Computed values

Compound & Space group & System & Method & Remark & Result \\
\hline
Al$_3$Zn$_4$CuLa$_2$ & P-4m2, no. 115 & neutral La antisite on the Zn site (site 3 of 3), 30-atom simulation cell & r²SCAN & - & average outward displacement of the defect's nearest neighbors 0.460 angstrom; largest atomic shift in the host crystal 0.670 angstrom \\
Ba2Pd4InSn3 & C222 & Zn substituting for Pd (site 2 of 3), 1 in 12 & GGA-PBEsol & - & near-Fermi-level density of states (DOS, window half-width ≈ 0.4 eV) 0.575 states/eV per atom \\
Sb$_2$TeSe$_2$ & C2/m, no. 12 & - & PET-OMat-S+D3(BJ) (machine-learned potential) & - & formation energy from the elements -0.24 eV atom⁻¹ \\
Cd$_3$STe$_2$ & P3m1, no. 156 & Bi atom occupying a S lattice site, 1 out of 4 & HSE & - & computed widest gap in the density of states around E$_F$ 0.460 eV; computed E$_{LUMO}$ − E$_{HOMO}$ 0.460 eV; net spin magnetization integrated over the cell 1 μ_B; maximum local spin moment 0.311 μ_B \\
Ni$_2$ZrSi$_2$ & I4/mmm, no. 139 & Zn atom occupying a Si lattice site, 1 out of 10 & optB86b-vdW & doubtful: it includes the strain energy of another functional's geometry & substitution energy 1.60 eV \\
InGa6AlN8 & F-43m & neutral N vacancy (next to 3 Ga and 1 In), 32-atom cell & RS-DDH & doubtful & net spin magnetization integrated over the cell 0.500 μ_B; maximum local spin moment 0.062 μ_B \\
Sn$_4$S$_5$SeTe$_2$ & Pm, no. 6 & P atom occupying a S lattice site (site 3 of 5), 1 out of 10 & rVV10 & - & near-Fermi-level density of states (DOS, window half-width ≈ 0.4 eV) 0.309 states/eV per atom \\
GaRuMg$_2$(10-10) & P6$_3$/mmc, no. 194 & 11.2-Å-thick slab & GGA-PBEsol & - & WF 3.72 eV \\
A15 PdV$_3$ & - & Au atom occupying a Pd lattice site, 1 out of 8 & r²SCAN & - & near-Fermi-level density of states (DOS, window half-width ≈ 0.4 eV) 1.276 states/eV per atom \\
Al$_3$Sc$_5$(110) & P4/mmm, no. 123 & 6.6-Å-thick slab & HSE & doubtful: it includes the strain energy of another functional's geometry & specific surface energy 1.31 J/m^2 \\
AlIn$_3$As$_2$Sb$_2$ & C2, no. 5 & Si atom occupying an Al lattice site, 1 out of 5 & HSE & - & computed widest gap in the density of states around E$_F$ 0.367 eV; computed E$_{LUMO}$ − E$_{HOMO}$ 0.000 eV \\
VSrP$_2$O$_8$ & C2/m, no. 12 & neutral O-site vacancy (site 3 of 3), 48-atom simulation cell & r²SCAN & doubtful & computed widest gap in the density of states around E$_F$ 0.764 eV \\
AgZrHf(110) & P4/mmm, no. 123 & 9.0-Å-thick slab & r2SCAN+SOC & doubtful: it includes the strain energy of another functional's geometry & specific surface energy 1.94 J/m^2 \\
GaV$_2$Ta & P4/mmm, no. 123 & Pb atom occupying a Ga lattice site, 1 out of 8 & optPBE-vdW & - & near-Fermi-level density of states (DOS, window half-width ≈ 0.4 eV) 0.902 states/eV per atom \\
Pt$_5$Nb$_3$Ta & Imm2, no. 44 & - & PET-OMat-S (machine-learned potential) & - & formation energy from the elements -0.52 eV atom⁻¹ \\
YSc2Pd4Zn & R-3m & - & r2SCAN+SOC & - & near-Fermi-level density of states (DOS, window half-width ≈ 0.2 eV) 0.652 states/eV per atom \\